Calculated properties

| crystal | symmetry | system | method | remark | workfunction [eV] |
|---|---|---|---|---|---|
| trigonal GeSSe | P3m1 | two-dimensional crystal, 3 ML | PBE+D3(BJ) | doubtful | 5.93 |
| monoclinic FeTi2S4 | C2/m | (001)-oriented surface, 10.0 Å thick film | LDA | doubtful | 5.22 |
| monoclinic IrCoSi2 | P21 | (001)-oriented surface, 4.6 Å thick film | PBE | doubtful: the k-mesh, or the interpolation on it, may be too coarse | 4.72 |
| H2CdO2 | - | P on the O site (PO) in a sheet, P doping level: 25% | HSE06 | doubtful: the step to a band edge, which was taken from another method's bands, may not hold here | 2.70 |